Simulation summary

| Compound | Symmetry | Case | Functional | Remark | Spin density integrated over the atom's Voronoi cell [electrons] |
|---|---|---|---|---|---|
| diamond cubic Si | Fd-3m, #227 | H_i center, charge 0, spin 1/2, about D3d symmetry, nucleus: Si with 4 Si at 2.36 Å, 6.68 Å from the atom with the most spin, mean of 6 alike | r²SCAN on HSE06 geometries | this charge is never the stable one; probably depends on the cell's size | 0.001 |